Calculated properties

At the DFT-r2SCAN level, Ag5In (Cmmm, orthorhombic) shows a mean Bader charge (Ag) of -0.09 e and a mean Bader charge (In) of 0.45 e.

At the DFT-r2SCAN level, TmPdSn (P-62m, hexagonal) shows a mean Bader charge (Tm) of 1.62 e, a mean Bader charge (Pd) of -1.35 e and a mean Bader charge (Sn) of -0.28 e.

At the DFT-r2SCAN level, Y4Ta2Ga3C3 (C2/c, monoclinic) shows a mean Bader charge (Y) of 1.69 e, a mean Bader charge (Ta) of 1.45 e, a mean Bader charge (Ga) of -1.14 e and a mean Bader charge (C) of -2.08 e.

At the DFT-r2SCAN level, Y3Mg3CuSn2 (P-62m, hexagonal) shows a mean Bader charge (Y) of 1.53 e, a mean Bader charge (Mg) of 1.36 e, a mean Bader charge (Cu) of -3.41 e and a mean Bader charge (Sn) of -2.63 e.

At the r2SCAN+rVV10 level, C32H26O6 (P-1) shows a mean Bader charge (C) of 0.17 e, a mean Bader charge (H) of 0.06 e and a mean Bader charge (O) of -1.17 e.

At the r2SCAN+U level, Ba2CuO2F2 (I4/mmm, tetragonal) shows a mean Bader charge (Ba) of 1.62 e, a mean Bader charge (Cu) of 0.99 e, a mean Bader charge (O) of -1.27 e and a mean Bader charge (F) of -0.85 e.

At the DFT-r2SCAN level, Ba3Ru2IrO9 (R-3m) shows a mean Bader charge (Ba) of 1.63 e, a mean Bader charge (Ru) of 1.79 e, a mean Bader charge (Ir) of 1.53 e and a mean Bader charge (O) of -1.11 e.

At the DFT-r2SCAN level, Ba2Pd6InAs (R-3m) shows a mean Bader charge (Ba) of 1.35 e, a mean Bader charge (Pd) of -0.50 e, a mean Bader charge (In) of 0.44 e and a mean Bader charge (As) of -0.17 e.